First-principles data

Compound & Symmetry & Method & Remark & Result \\
\hline
In0.625Al0.375As0.75Sb0.25/In0.5625Al0.4375As0.75Sb0.25 heterostructure on GaSb(001) & - & HSE06 with spin–orbit coupling & - & CBO (In0.5625Al0.4375As0.75Sb0.25 − In0.625Al0.375As0.75Sb0.25) 0.0719 eV; VBO (In0.625Al0.375As0.75Sb0.25 − In0.5625Al0.4375As0.75Sb0.25) 0.0673 eV; computed Eg(In0.625Al0.375As0.75Sb0.25) 0.676 eV; computed Eg(In0.5625Al0.4375As0.75Sb0.25) 0.816 eV \\
P63/mmc Ti2AlC(0001) on F-43m ScPtSb(110) & - & r2SCAN+rVV10 & - & shortest interatomic distance across the interface 2.54 angstrom; interface dipole Δ 0.842 eV \\
cubic Nb(110) grown on cubic YbHg(110), coincidence cell 2 & - & r2SCAN+rVV10 & - & work of separation 2.57 J/m²; shortest interatomic distance across the interface 2.98 angstrom; contact potential 1.37 eV \\
Pm-3m CsHgF3(110) on F-43m GaAs(110) & - & r2SCAN+rVV10 & - & work of separation 1.22 J/m²; shortest interatomic distance across the interface 1.85 angstrom; interface dipole Δ -0.0262 eV \\
tetragonal CuGaS2(110) grown on orthorhombic Y3TaO7(100) & - & r2SCAN+rVV10 & - & work of separation 0.885 J/m²; shortest interatomic distance across the interface 1.85 angstrom; interface dipole Δ 1.85 eV \\
I41md NbAs(103) on P63/mmc BaAgP(11-20) & - & r2SCAN+rVV10 & - & shortest interatomic distance across the interface 2.34 angstrom; interface dipole Δ 1.97 eV \\
Rh(111)/Zr-terminated orthorhombic perovskite-structured CaZrO3(010) & - & r2SCAN+rVV10 & - & equilibrium interfacial distance d0 2.05 angstrom \\
cubic CuAu3(100) on top of rhombohedral LaCuO2(01-12) & - & r2SCAN+rVV10 with HSE06 band edges & this method failed a lab check: a barrier's change between two metals on one substrate & φBn 1.71 eV; φBp 2.10 eV \\
Bi2Se3 on CdI2 & - & r2SCAN+rVV10 with HSE06 band edges & - & CBO (Bi2Se3 − CdI2) -1.83 eV \\
tetragonal La8RhGe5 & I-4, #82 & r2SCAN & - & volumetric mass density 6.42 g/cm^3; energy above the lowest-energy combination of other phases 37 meV per atom; cohesive energy 4.92 eV per atom; electronic density of states at the Fermi level N(EF) 0.40 per eV per atom \\
Os(0001)/1L ZrSe2 & - & r2SCAN+rVV10 with HSE06 band edges & the sheet didn't stay whole; this method failed a lab check: a barrier's change between two contacts, against spectra & φBn 0.448 eV; φBp 0.594 eV \\
cubic PbSe(100) grown on tetragonal CaO2(001) & - & r2SCAN+rVV10 & - & work of separation 0.409 J/m²; shortest interatomic distance across the interface 2.73 angstrom; interface dipole Δ 0.300 eV \\
F-43m ZnSe(100) on Pa-3 RuS2(100) & - & r2SCAN+rVV10 with HSE06 band edges & - & VBO (ZnSe − RuS2) -0.106 eV; CBO (ZnSe − RuS2) 0.486 eV \\
Pm-3m LuMg(110) on R-3 La4Ti3O12(10-14) & - & r2SCAN+rVV10 & - & shortest interatomic distance across the interface 2.06 angstrom; interface dipole Δ 1.91 eV \\
tetragonal AgAlTe2(110) grown on tetragonal PbTiO3(210) & - & r2SCAN+rVV10 & - & shortest interatomic distance across the interface 1.72 angstrom; interface dipole Δ 0.606 eV \\
tetragonal HfO2(001) grown on tetragonal PrSF(001) & - & r2SCAN+rVV10 & - & work of separation 0.992 J/m²; shortest interatomic distance across the interface 2.25 angstrom; interface dipole Δ 0.00638 eV \\
cubic Ag(100) grown on orthorhombic TaVO5(100) & - & r2SCAN+rVV10 & this method failed a lab check: work of separation & work of separation 0.448 J/m² \\
monolayer MoS2 on Cr(100) & - & r2SCAN+rVV10 & the sheet didn't stay whole & work of adhesion W_adh for rigid separation 3.22 J/m²; monolayer–substrate separation 1.59 angstrom; contact work function 4.17 eV; ΔE_vac on adding the sheet 0.835 eV \\
tetragonal HgCdTe2(100) [zincblende (110)]/cubic Mg2Sn(110) heterojunction & - & r2SCAN+rVV10 with HSE06 band edges & - & VBO (HgCdTe2 − Mg2Sn) -1.05 eV; CBO (HgCdTe2 − Mg2Sn) -0.655 eV \\
Pm-3m Na3OCl(100) on Cmce P(010) & - & r2SCAN+rVV10 & - & work of separation 0.537 J/m²; shortest interatomic distance across the interface 2.80 angstrom; interface dipole Δ -1.22 eV \\
Ag(111)/γ-LiAlO2-structured LiAlO2(100) & - & r2SCAN+rVV10 & this method failed a lab check: a work of adhesion's change between two substrates & θc 126 deg \\
Fm-3m Cu(100) on I41/a HfGeO4(001) & - & r2SCAN+rVV10 with HSE06 band edges & this method failed a lab check: a barrier's change between two metals on one substrate & φBn 1.46 eV; φBp 4.78 eV \\
monolayer CdI2 stacked on monolayer PtS2 & - & r2SCAN+rVV10 & - & binding energy per unit area 11.7 meV Å⁻²; interlayer distance d 3.58 angstrom; interface dipole Δ -0.129 eV \\
I41/amd Sn(101) on P6/mmm SrAg5(0001), fit 4 & - & r2SCAN+rVV10 & - & work of separation 1.55 J/m²; shortest interatomic distance across the interface 2.75 angstrom; contact potential 0.737 eV \\